First-principles data

crystal, symmetry, theory, remark, highest zone-center phonon frequency [cm-1]
Fe5Co6Pt, Pmmm, EAM (force field), without LO-TO splitting, 320